According to transition-state theory on ωB97M-V//r2SCAN+rVV10, the reaction Mo(PhEt)2 → Mo(PhEt)* + PhEt (Mo(PhEt)2 = bis(ethylbenzene)molybdenum) on a-SiO2 (4.1 OH/nm²) (1.45 nm² cell, gas at 10 Pa) (remark: r2SCAN+rVV10 missed its lab check on sticking probabilities; a lower path may exist; from a constrained structure, not a true saddle; one patch of a glass that a learned potential made; the slab has a lower form; with estimated vibrations) has a log10 of the first-order rate constant for reaction of the adsorbed species, in s⁻¹, at 250 °C of -13.8.